First-principles data

TmZrSb [I4/mmm] by r²SCAN => Tm-5d N(EF) per eV per Tm atom 1.20, Zr-4d N(EF) per eV per Zr atom 1.17, Sb-5s N(EF) per eV per Sb atom 0.011, Sb-5p N(EF) per eV per Sb atom 0.096
Zr4NiN2 [Cmcm] by r²SCAN => E_form -1.3 eV/atom